{"compound": "K2SrZn2S4", "space_group": "C2/m", "method": "DFT (PBEsol)", "remark": "without LO-TO splitting", "highest zone-center phonon [cm⁻¹]": 323}